Simulation summary

The (110) surface of cubic ReTe$_2$ (rhenium ditelluride) in #205 (4.6 Å film) was studied in GGA-PBEsol, where its average nearest-neighbor distance equals 2.621 Å, its film thickness (nucleus to nucleus) equals 4.047 Å and its minimum atomic pair distance r$_{min}$ equals 2.578 Å.